Calculated properties

MgCr2TaO6 in R3, with the lattice vectors of MgV2TaO6 by r2SCAN meta-GGA -> mean nearest-neighbor separation 1.993 Å, mean bond length between the Cr site and its 6 nearest neighbours 2.066 Å
AgPS in Pnma, applied [010]–[100] shear of +4.5% by HSE06 hybrid DFT -> mean nearest-neighbor separation 2.186 Å, minimum distance from P to its nearest neighbors 2.057 Å, distance from phosphorus to the furthest atom in its first coordination sphere 2.444 Å
USbAsO6, ultrathin sheet, biaxial in-plane strain ε = +3% by HSE06 hybrid DFT -> mean nearest-neighbor separation 1.819 Å, thickness excluding van der Waals radii 3.440 Å, minimum distance from U to its nearest neighbors 1.743 Å, distance from uranium to the furthest atom in its first coordination sphere 1.750 Å
U2OsC2 in I4/mmm, +3.6% biaxial strain in the (001) plane, other dimensions held by DFT (PBEsol) -> mean nearest-neighbor separation 2.169 Å, minimum distance from C to its nearest neighbors 2.103 Å, distance from carbon to the furthest atom in its first coordination sphere 2.518 Å
Cu3Mo13 in Amm2, on the lattice of Ti3Mo13 by r2SCAN meta-GGA -> mean nearest-neighbor separation 2.682 Å, mean bond length between the Cu site and its 14 nearest neighbours 2.909 Å
TaGe2 in Pnma, on the lattice of MoGe2 by r2SCAN meta-GGA -> mean nearest-neighbor separation 2.568 Å, mean bond length between the Ta site and its 9 nearest neighbours 2.677 Å
orthorhombic WP, applied [001]–[100] shear of +3.6% by r2SCAN meta-GGA -> mean nearest-neighbor separation 2.450 Å, minimum distance from W to its nearest neighbors 2.424 Å, distance from tungsten to the furthest atom in its first coordination sphere 2.588 Å
Hf5Al2N3 in R-3m, uniaxially strained by +1% along [11-20], zero transverse strain by r2SCAN meta-GGA -> mean nearest-neighbor separation 2.380 Å, minimum distance from Hf to its nearest neighbors 2.233 Å, distance from hafnium to the furthest atom in its first coordination sphere 2.291 Å
Zr2WHf2C5 in R-3m, with the lattice vectors of Zr2WTi2C5 by r2SCAN meta-GGA -> mean nearest-neighbor separation 2.227 Å, mean bond length between the Hf site and its 6 nearest neighbours 2.249 Å
Na4K2I5Cl in C2/m, +1.2% shear strain between [010] and [001] by HSE06 hybrid DFT -> mean nearest-neighbor separation 3.165 Å, minimum distance from K to its nearest neighbors 3.090 Å, distance from potassium to the furthest atom in its first coordination sphere 3.486 Å
In8AlGaP6Sb4 in C2, +1.5% shear strain between [100] and [010] by HSE06 hybrid DFT -> mean nearest-neighbor separation 2.596 Å, minimum distance from Sb to its nearest neighbors 2.630 Å, distance from antimony to the furthest atom in its first coordination sphere 2.778 Å
DyLi2Pb in Fm-3m, with the lattice vectors of DyPd2Pb by DFT (PBEsol) -> mean nearest-neighbor separation 2.936 Å, mean bond length between the Li site and its 8 nearest neighbours 2.936 Å
Ru2SiGe in P21, on the lattice of Fe2SiGe by DFT (PBEsol) -> mean nearest-neighbor separation 2.331 Å, mean bond length between the Ru site and its 13 nearest neighbours 2.579 Å
W5Al2C3 in R-3m, -4.5% biaxial (11-20) strain at constant perpendicular cell length by r2SCAN meta-GGA -> mean nearest-neighbor separation 2.180 Å, minimum distance from C to its nearest neighbors 2.049 Å, distance from carbon to the furthest atom in its first coordination sphere 2.147 Å
TiMo2 in P63/mmc, with the lattice vectors of TiCr2 by r2SCAN meta-GGA -> mean nearest-neighbor separation 2.509 Å, mean first-shell distance at the Mo site 2.594 Å
double perovskite LiLa2NbO6, uniaxially strained by +1% along [001], zero transverse strain by r2SCAN meta-GGA -> mean nearest-neighbor separation 2.087 Å, minimum distance from La to its nearest neighbors 2.389 Å, distance from lanthanum to the furthest atom in its first coordination sphere 2.840 Å
ordered Sn0.2Ge0.8Se in Immm, uniaxially strained by +2% along [001], zero transverse strain by r2SCAN meta-GGA -> mean nearest-neighbor separation 2.796 Å, minimum distance from Se to its nearest neighbors 2.772 Å, distance from selenium to the furthest atom in its first coordination sphere 2.999 Å
CdI2-type TiTe2, -3% biaxial (11-20) strain at constant perpendicular cell length by r²SCAN+D3(BJ) -> mean nearest-neighbor separation 2.723 Å, minimum distance from Ti to its nearest neighbors 2.723 Å, distance from titanium to the furthest atom in its first coordination sphere 2.746 Å
InRhCo2C in P4/mmm, with the lattice vectors of MgRhCo2C by DFT (PBEsol) -> mean nearest-neighbor separation 2.055 Å, mean bond length between the In site and its 12 nearest neighbours 2.712 Å
β-CsPbBr3, uniaxially strained by -3% along [001], zero transverse strain by HSE06 hybrid DFT -> mean nearest-neighbor separation 3.110 Å, minimum distance from Cs to its nearest neighbors 3.701 Å, distance from cesium to the furthest atom in its first coordination sphere 4.136 Å
Sr4N2FI in R-3m, with the lattice vectors of Sr4N2FBr by HSE06 hybrid DFT -> mean nearest-neighbor separation 2.703 Å, mean bond length between the I site and its 6 nearest neighbours 3.365 Å
ZrTi5AlP2 in Amm2, with the lattice vectors of ZrTi5AlAs2 by r2SCAN meta-GGA -> mean nearest-neighbor separation 2.630 Å, mean bond length between the P site and its 9 nearest neighbours 2.724 Å
NaLiGeTeO6 in R3, +2% biaxial (0001) strain at constant perpendicular cell length by HSE06 hybrid DFT -> mean nearest-neighbor separation 1.958 Å, minimum distance from Li to its nearest neighbors 1.962 Å, distance from lithium to the furthest atom in its first coordination sphere 1.962 Å
URe2 in P63/mmc, uniaxially strained by +3% along [0001], zero transverse strain by r2SCAN meta-GGA -> mean nearest-neighbor separation 2.668 Å, minimum distance from U to its nearest neighbors 2.683 Å, distance from uranium to the furthest atom in its first coordination sphere 2.683 Å
Tl2SCl4Br2 in I4/mmm, with the lattice vectors of Cs2SCl4Br2 by HSE06 hybrid DFT -> mean nearest-neighbor separation 2.670 Å, mean bond length between the Tl site and its 12 nearest neighbours 3.763 Å
MnPb4 in Fmmm, +2% biaxial (001) strain at constant perpendicular cell length by r2SCAN meta-GGA (remark: not the ground state) -> mean nearest-neighbor separation 2.962 Å, minimum distance from Pb to its nearest neighbors 2.962 Å, distance from lead to the furthest atom in its first coordination sphere 3.431 Å
B2 PdCu in Pm-3m by r2SCAN meta-GGA -> mean nearest-neighbor separation 2.581 Å, unit cell dimension a 2.980 Å, mean bond length between the Cu site and its 8 nearest neighbours 2.581 Å [experimental value: a = 2.988 Å (CsCl type)]
FePt4Pd4 in I4/mmm, with the lattice vectors of FePt4Ni4 by DFT (PBEsol) -> mean nearest-neighbor separation 2.560 Å, mean bond length between the Pd site and its 12 nearest neighbours 2.610 Å
V3Mo2Cr4 in P-3m1, applied [1-100]–[11-20] shear of +4.5% by r2SCAN meta-GGA -> mean nearest-neighbor separation 2.491 Å, minimum distance from Cr to its nearest neighbors 2.470 Å, distance from chromium to the furthest atom in its first coordination sphere 2.619 Å
Mn2Pd3 in I4/mmm, two-up, one-down spin sequence by DFT (PBEsol) -> mean nearest-neighbor separation 2.604 Å
PdCoNiAuIn6 in Pm, +3% biaxial (001) strain at constant perpendicular cell length by r2SCAN meta-GGA -> mean nearest-neighbor separation 2.751 Å, minimum distance from In to its nearest neighbors 2.726 Å, distance from indium to the furthest atom in its first coordination sphere 3.492 Å
Si5Te6 in C2/m, on the lattice of Si5Se6 by r2SCAN meta-GGA -> mean nearest-neighbor separation 2.667 Å, mean bond length between the Te site and its 5 nearest neighbours 2.689 Å